Calculated properties

Compound	Case	Method	Paramagnet's resistivity at 300 K by DMFT [μΩ cm]
D03 triiron aluminide	j: 0.3, double counting: fixed, bands: r2scan, kelvin: 300	r²SCAN+DMFT at 300 K with J = 0.3 eV and a fixed double counting, paramagnetic, with an assumed rate for phonons	103